trigonal BaSi2 (space group P-3m1), at 2 GPa
functional: DFT-PBEsol
c-axis resistivity scaling figure of merit (ρ0λ): 24.68 10⁻¹⁶ Ω m²

tetragonal Al2Co (space group P4/mmm, #123)
functional: DFT (r2SCAN)
c-axis resistivity scaling figure of merit (ρ0λ): 17.87 10⁻¹⁶ Ω m²

tetragonal BaAuZn3 (space group I4mm, #107)
functional: DFT-PBEsol
c-axis resistivity scaling figure of merit (ρ0λ): 19.23 10⁻¹⁶ Ω m²

tetragonal TiZrGe (space group I4/mmm, #139)
functional: DFT (r2SCAN)
c-axis resistivity scaling figure of merit (ρ0λ): 20.16 10⁻¹⁶ Ω m²